Computed values

We ran HSE06 ΔSCF on r2SCAN+rVV10 geometries on a C atom (bonded to 3 H and C) of intact adsorbed Pt(MeCp)Me3 on pristine β-Si3N4(0001) (at a coverage of 0.67/nm²) (remark: its lab check passed, but had no case like this; the surface is metastable, as it has a lower form; partly dissociated, with a bond stretched by over 18%; at best metastable, as a reacted form is lower) and found that its core-level C 1s binding energy (from the vacuum level of the adsorbate-free surface, calibrated to one measured line) is 291.18 eV.
We ran r2SCAN ΔSCF on r2SCAN+rVV10 geometries on a C atom (bonded to 3 H and C; one of 4 alike) of intact adsorbed Hf(OEt)4 on OH-terminated amorphous SiO2 (4.1 OH nm⁻²) (at a coverage of 0.34/nm²) (remark: its lab check passed, but had no case like this; one small patch, and a learned potential made the glass; the surface is metastable, as it has a lower form; at best metastable, as a reacted form is lower) and found that its core-level C 1s binding energy (from the vacuum level of the adsorbate-free surface, calibrated to one measured line) is 290.01 eV.